Zr4Sc5N10 (C2/m) by r2SCAN => ⟨V_Bader⟩(Sc) 8.8 Å3, ⟨V_Bader⟩(Zr) 10.9 Å3, ⟨V_Bader⟩(N) 14.4 Å3